Simulation summary

| Crystal | Space group | System | Functional | Remark | Result |
|---|---|---|---|---|---|
| acetone adsorbed on amorphous SiO2 with 4.1 Si-CH3 per nm² | - | coverage 0.69 per nm², reacted: C4H9O (with CH3 from the surface, on Si) | rev-vdW-DF2//r2SCAN+rVV10 | not checked against measurements; one small patch, and a learned potential made the glass; other products may be lower | reactive adsorption energy relative to the gas-phase molecule (negative = exothermic) -1.50 eV |
| clean m-ZrO2(-111) | - | N atom (bonded to 2 C and Hf; one of 2 alike) of intact adsorbed Hf(NEtMe)4, surface concentration Γ = 0.75 nm⁻² | HSE06 ΔSCF on r2SCAN+rVV10 geometries | its lab check passed, but had no case like this | N 1s core-electron binding energy (CEBE) from the adsorbate-free substrate's vacuum level on a scale anchored to one measured line 402.11 eV |
| Cu (111), bare | - | reaction Hf(NEtMe)4 → C12H31HfN4* + H* (by C-H scission; Hf(NEtMe)4 = tetrakis(ethylmethylamido)hafnium) at a full inhibitor layer of butanethiol (bound by BuSH → C4H9S* + ½ H2; 6.1 per nm²), less one molecule per cell,, 10 Pa gas pressure, 1.48 nm² cell | transition-state theory on optB88-vdW//r2SCAN+rVV10 | not checked against measurements; a surface atom is drawn up, over an unknown barrier; an unconfirmed saddle; assumes that the H is carried off; with estimated vibrations | log10(net TOF / s⁻¹) at 150 °C, without competing reactions -18.7; log10(net TOF / s⁻¹) at 250 °C, without competing reactions -15.9; log10(net TOF / s⁻¹) at 350 °C, without competing reactions -14.0 |
| clean α-Al2O3(0001) | - | surface O atom (bonded to 4 Al; 0.1 Å below the adsorbate-free surface's top heavy atom) beside the adsorbed product of the step MoCl5 → MoCl4* + Cl*, surface concentration Γ = 0.73 nm⁻² | r2SCAN on r2SCAN+rVV10 geometries | the product may have lower forms | Bader charge on O in the ground state -1.69 e; Bader charge on core-ionised O, counting the hole's positive charge -0.97 e |
| gaseous SiF2(NEt2) | - | name: (diethylamido)difluorosilicon | ωB97X-D3(BJ) | - | r(Si-F) (center to ligand) 1.605 Å; distance between the silicon and nitrogen atoms 1.701 Å; angle subtended at Si by two F atoms 108 deg; F–Si–N angle 108 deg |
| non-crystalline InGaZnO4 | - | Ga atom (bonded to 4 O at 1.82 to 1.88 Å), pristine structure from quench run 3 | LAK on r2SCAN geometries | such values missed their lab check; a learned potential made the glass; the sign means little, as η is near 1 | quadrupole interaction constant C_Q of the ⁷¹Ga nucleus 9.9 MHz |
| CH3CHC(O)CHCHCHC adsorbate on Rh(111) | - | - | RPBE//rev-vdW-DF2 | the same calculation in rev-vdW-DF2 missed its lab check | energy of formation from CH4(g), H2O(g) and H2(g) 8.95 eV |
| bixbyite Sc2O3 | - | P_Sc, Wyckoff 8a site with 6 O neighbours, mean distance 2.12 Å, chemical potentials set to the elemental phases | rev-vdW-DF2 with HSE06 band edges | not checked against measurements | defect formation energy at mid-gap 6.07 eV; favored charge state for the Fermi level at the gap center 2 e |
| dissociative electron capture by CF3OH in the gas phase giving CF3 + OH⁻ | - | parent molecule: trifluoromethanol | ωB97M-V//ωB97X-D3(BJ) | not checked against measurements | thermochemical threshold Eth(0 K) 3.20 eV |
| Mo(CH2CHCHCH2)(CH2CHCHCH) adsorbed on Mo(110) | - | - | rev-vdW-DF2 | - | shortest Mo(adsorbate)–Mo(surface) bond length 2.37 Å; shortest C–Mo bond length between adsorbate and surface 2.19 Å; shortest H–Mo bond length between adsorbate and surface 2.11 Å; longest C–C bond in the adsorbed species 1.51 Å; C–H bond length in the adsorbate 1.14 Å; longest molybdenum-carbon bond length in the adsorbate 2.44 Å |
| low-k organosilicate glass (SiCOH) with a 2:3 CH3:Si ratio (Si27C18O45H54 supercell) | - | reaction Si-CH3 + CH3OH → Si-OCH3 + CH4 of one molecule with one Si-CH3 bond, one representative site, d(Si–C) = 1.83 Å, attacked Si bound to 3 O + 1 C, leaving C to 3 H + 1 Si, ∠Si–C–X = 108°, 111°, 113° | rev-vdW-DF2 on r2SCAN+rVV10 geometries | not checked against measurements; the glass is a bond-switching model | energy of the pre-reaction complex relative to the gas-phase molecule and the bare glass 0.05 eV |
| polar orthorhombic HfO2 (space group 29) with a cation-site Ce fraction of 18.8% | - | cell and ions relaxed to zero stress, single Hf26Ce6O64 SQS cell | DFT (LDA) | not checked against measurements | Hill-averaged bulk modulus 233 GPa; shear modulus (Voigt–Reuss–Hill average) 102 GPa |
| Ru(OH)F4 adsorbed on Ru(0001) | - | - | r2SCAN+rVV10//rev-vdW-DF2 | the same calculation in rev-vdW-DF2 missed its lab check | formation energy taking Ru(s), HF(g), H2O(g) and H2(g) as the reference states -1.12 eV |
| hydrolysis of the Si–N bond in the silicon nitride cluster model SiH(OH)2-NHSiH3 by water in aqueous solution | - | +3 explicit H2O, pure H2O, associative, not the lowest path found | ωB97M-V/SMD//B3LYP-D4 | this method missed its lab check; ωB97M-V's Si-N barriers are far below those from measured etch rates | Gibbs free energy barrier at 25 °C (largest rise from the reactants or any preceding minimum) 86.9 kJ mol⁻¹ |
| dissociation of SOI2 into SOI and I in the gas phase | - | - | B2GP-PLYP-D3(BJ)//ωB97X-D3(BJ) | not checked against measurements | bond dissociation energy (BDE) at 0 K 1.05 eV |
| interstitial H in amorphous Ga2O3 | - | 180-atom sample no. 6 | HSE06 + transition-state theory with r2SCAN prefactors | a learned potential made the glass; the activation energy is too high, to judge by measurements | log₁₀(D / cm² s⁻¹) at 100 °C for EF = E_CBM, including trapping at q = -1 -23.2; log₁₀(D / cm² s⁻¹) at 200 °C for EF = E_CBM, including trapping at q = -1 -18.7; log₁₀(D / cm² s⁻¹) at 300 °C for EF = E_CBM, including trapping at q = -1 -15.8; log₁₀(D / cm² s⁻¹) at 400 °C for EF = E_CBM, including trapping at q = -1 -13.7 |
| the seventh intermediate in the aqueous oxidation of the Si-Sn bond of SiF3-SnH3 (a cluster model of SiGeSn) by HO2⁻ | - | 3 further explicit waters, etchant at 1 mol/L, multistep oxidation; at this point: adduct | B3LYP-D4/C-PCM | - | length of the Si–Sn bond to the leaving group 2.604 Å; d(Si–O) of the new bond 1.765 Å; bond angle between the newly attached and departing groups 85 deg |
| Si0.5Ge0.5(100)-(2×1), with one H on each dimer atom | - | C atom (in C12H15Ru; bonded to H, 2 C and Ru; one of 7 alike) of reacted (benzene)(1,3-cyclohexadiene)ruthenium (turned into C12H15Ru (with H from the slab, on Si)), coverage 0.82 per nm² | HSE06 ΔSCF on r2SCAN+rVV10 geometries | its lab check passed, but had no case like this; one random arrangement of the alloy; other products may be lower | C 1s core-electron binding energy (CEBE) from the adsorbate-free substrate's vacuum level on a scale anchored to one measured line 289.40 eV |
| WSi2 | I4/mmm | - | RPBE + defect scattering theory | not checked against measurements; this defect holds the excess only below a site fraction of about 8e-03 at 400 °C; only the initial slope, as a whole at.% may add far less; may not be converged with the cell's size | Δρ0 per at.% excess W, Si-vacancy-compensated, dilute limit 369 μΩ·cm |
| gas-phase electron-impact dissociative ionization Re(OH) + e⁻ → OH⁺ + Re + 2e⁻ | - | - | ωB97M-V//ωB97X-D3(BJ) | not checked against measurements; includes a large, rough spin-orbit shift | thermochemical threshold Eth(0 K) 16.52 eV |
| 4H-SiC | P63mc | Mg on Si's site next to interstitial H, 4H polytype, charge +1, spin 1, on the quasi-cubic site of Si, about Cs symmetry, nucleus: Si with 4 C at 1.87 to 1.89 Å, 1.87 Å from the atom with the most spin, mean of 2 alike | hybrid DFT (HSE06) | - | Voronoi spin population of the atom 0.008 electrons; integrated s spin density inside the atomic PAW sphere -0.002 electrons; p-orbital spin population in the atom's PAW sphere -0.003 electrons; integrated d spin density inside the atomic PAW sphere 0.009 electrons |
| Sb-for-P substitution in suspended monolayer black phosphorus | - | - | r2SCAN+rVV10 | not checked against measurements | formation energy when neutral (from solid Sb and black P) 0.43 eV; formation energy when neutral (with P from the monolayer itself and the rest from the elements) 0.53 eV |
| tmeda adsorbed on Co(0001) | - | tmeda: tetramethylethylenediamine | RPBE//rev-vdW-DF2 | the same calculation in rev-vdW-DF2 missed its lab check | E_ads (negative if bound) 0.56 eV; energy of formation from CH4(g), NH3(g) and H2(g) 7.72 eV |
| beta-brass (CuZn) | Pm-3m | r2SCAN structure | HSE06 + Boltzmann transport with a constant relaxation time | the same calculation in r2SCAN missed its lab check on Hall coefficients for a constant mean free path | low-field Hall coefficient R0 at T = 295 K 0.075 ×10⁻¹⁰ m³/C |
| (000-1)-oriented 4H-SiC with its surface capped by H atoms | - | neutral O atom on C's site, slab area 0.98 nm² per cell | RPBE//r2SCAN+rVV10 | r2SCAN+rVV10 missed its lab check; includes a rearrangement of the surface; other bonds change too | segregation energy from the fifth atomic layer to the top atomic layer (negative if favourable) -1.68 eV |
| amorphous In-Ga-Zn oxide (In:Ga:Zn = 3:1:1) | - | O atom (neighbours In at 2.09 Å (which has 6 O), In at 2.14 Å (6 O), In at 2.18 Å (6 O), In at 2.48 Å (5 O)), defect-free, quenched sample 4, 1 eV broadening, energy scale calibrated to ZnO's measured peak | LAK with a full core hole on r2SCAN geometries | not checked against measurements; a learned potential made the glass | peak absorption cross section at the oxygen K edge (1st peak out of 2) 0.81 Mb; peak absorption cross section at the oxygen K edge (2nd peak out of 2) 0.83 Mb |
| amorphous mixed oxide of indium, gallium and zinc in the atomic proportions 1:1:2 | - | O atom (neighbours Zn at 1.92 Å (which has 4 O), Zn at 2.01 Å (3 O), Zn at 2.07 Å (4 O), Zn at 2.14 Å (4 O); 2.5 Å from the defect) at an O vacancy holding one H (charge +1; as H on metal; the missing O was bonded to 1 In and 3 Zn; nearest metals Zn at 1.8 Å, In at 2.1 Å, Zn at 2.3 Å, Zn at 2.5 Å and Zn at 3.6 Å) | DFT (r2SCAN) | such values missed their lab check; a learned potential made the glass; the sign means little, as η is near 1 | oxygen-17 quadrupolar coupling C_Q 1.75 MHz; asymmetry parameter η of the electric field gradient tensor 0.94 |
| gaseous TeOF2 | - | name: difluorooxotellurium | ωB97M-V//ωB97X-D3(BJ) | - | weight of Te-centered 5p orbitals in the relaxed anion's excess-electron orbital 62 %; weight of O-centered 2p orbitals in the relaxed anion's excess-electron orbital 27 %; weight of F-centered 2p orbitals in the relaxed anion's excess-electron orbital 9 %; root-mean-square (RMS) radius of the orbital occupied by the extra electron in the geometry-optimized anion 1.7 Å |
| the reactant complex of the gas-phase ligand exchange Al(CH3)2Cl + Al(C2H5)3 → Al(C2H5)(CH3)2 + Al(C2H5)2Cl | - | singlet | PW6B95-D3(BJ)//ωB97X-D3(BJ) | not checked against measurements | ΔH(298 K) relative to separated reactants -96.2 kJ mol⁻¹ |
| VSi2 | P6_222 | C_Si | LAK + defect scattering theory | not checked against measurements; only the initial slope, as a whole at.% may add far less | isotropic average of the dilute-limit defect resistivity per at.% 16.0 μΩ cm per at.% |
| the gas-phase reaction Mo(NH2)5 → Mo(NH2)4 + NH2 | - | - | ωB97M-V//PBE0-D3(BJ) | not checked against measurements | BDE at 298 K 247.5 kJ mol⁻¹; reaction Gibbs free energy at 298 K and 1 bar 206 kJ mol⁻¹; reaction Gibbs free energy at 500 K and 1 bar 179 kJ mol⁻¹; reaction Gibbs free energy at 700 K and 1 bar 153 kJ mol⁻¹ |
| OH-terminated amorphous TiO2 (4.1 OH nm⁻²) | - | reaction O-H* + Hf(NMe2)4 → O-Hf(NMe2)3* + HNMe2 (Hf(NMe2)4 = tetrakis(dimethylamido)hafnium) at a full inhibitor layer of 3-hexyne (bound by hexyne + H* → C6H11*; 2.7 per nm²), 10 Pa gas pressure, 1.46 nm² cell | transition-state theory on rev-vdW-DF2//r2SCAN+rVV10 | not checked against measurements; an unconfirmed saddle; one patch of a glass that a learned potential made; with estimated vibrations | Arrhenius activation energy of the reaction from the adsorbed state at 250 °C 1.05 eV; log10 of the rate constant from the adsorbed state in s⁻¹ at 250 °C -1.4; log10 of the reaction probability per surface collision at 250 °C -16.5 |